DFT results

1. 4-layer stack of H-MoTe2 in AbA BcB CbC BcB stacking, sites labeled bottom to top, uppercase for anions and lowercase for cations: r2SCAN+rVV10 (remark: not checked against measurements) valence band maximum relative to the vacuum above (at Γ) -4.991 eV, share of the valence band maximum on layer 1 from the bottom 5 %, share of the valence band maximum on layer 2 from the bottom 35 %, share of the valence band maximum on layer 3 from the bottom 47 %, share of the valence band maximum on layer 4 from the bottom 12 %, conduction band minimum relative to the vacuum above (at 0.60 of the way from Γ to K) -4.000 eV